compound & case & method & remark & q_Bader of the reacting H atom at the transition state [e] & q_Bader of the reacting Al atom at the transition state [e] \\
\hline
amorphous Si3N4 with 4.3 NH2 and 4.3 NH per nm² & reaction N-H* + AlMe2(OiPr) → N-AlMe2* + iPrOH (AlMe2(OiPr) = isopropoxodimethylaluminium), 1.16 nm² cell & r2SCAN+rVV10 & one patch of a glass that a learned potential made; the slab has a lower form & 0.49 & 2.46 \\